Calculated properties

In₂Al₂As₂SbP (space group Pm) | PBE | longitudinal sound velocity vl (polycrystalline) 4.641 km/s | vt (polycrystal) 2.618 km/s | Debye temperature from elastic constants 288.4 K
B1 hafnium carbide, Zr replacing Hf (Zr_{Hf}), 1 in every 16 substituted | PBE | ΔE_sub 0.1 eV
arsenic triselenide (space group C2/m), two-dimensional structure, N = 2 layers | HSE06 (remark: doubtful: the step to a band edge, which was taken from another method's bands, may not hold here) | computed smallest direct gap 1.288 eV [observed: bulk As2Se3 (phase not stated): smallest direct gap 2.2 eV (single crystal, optical absorption and photoconduction)]
ZrSn₂S₆, two-dimensional structure | PBE | IP 6.9 eV
SnSi₃CGe₃(0 1 0) (space group Cm), t_film = 7.6 Å | PBEsol | surface energy per unit area 1.1 J m⁻²
SnSb₂Se₂Te₂ (space group R3m), two-dimensional structure, 1-layer-thick film | HSE06 (remark: doubtful) | E_vac − E_CBM 4.7 eV
BiBa3N (space group P63/mmc) | PBEsol | lattice parameter along the a axis 7.550 Å | lattice parameter c 6.618 Å | density 6.455 g/cm3 | average nearest-neighbour interatomic distance 2.880 Å | average distance from Bi to its 12 nearest neighbors 3.898 Å [observed: a = 7.611, c = 6.679 Å (2H, BaNiO3 type)]
GeSi₂ (space group P3m1), neutral antisite Si on the Ge sublattice (Si_{Ge}) (site 2 of 4), supercell size: 36 atoms | PBEsol | average outward displacement of the defect's nearest neighbors -0.039 Å | max. displacement of host atoms 0.041 Å
AlB2-type YB2 (space group P6/mmm), C substituting for B, under -1% of biaxial strain in the (0001) plane, 1 in 16 | PBE | lattice parameter along the a axis 3.263 Å | lattice parameter c 3.868 Å | average bond length at the dopant site (3 nearest neighbors) 1.857 Å | atomic volume change ΔΩ/Ω0 -0.171 %
ordered Al₀.₅Ga₀.₅F₃ (space group P4/mmm), neutral antisite Al on the Ga sublattice (Al_{Ga}), relative to the pure elements, supercell of 32 atoms | PBE (remark: doubtful: it includes the strain energy of another functional's geometry) | energy of formation -3.9 eV
InGa₂N₃(1 0 0) (space group Cmc2₁), t_film = 9.9 Å | PBEsol | average nearest-neighbour interatomic distance 1.933 Å | slab thickness between the outermost nuclei 8.502 Å | smallest interatomic separation 1.837 Å
ordered AlP₀.₅As₀.₅ (space group P-4m2), neutral antisite P on the As sublattice (P_{As}), relative to the pure elements, supercell of 32 atoms | PBE | energy of formation -0.3 eV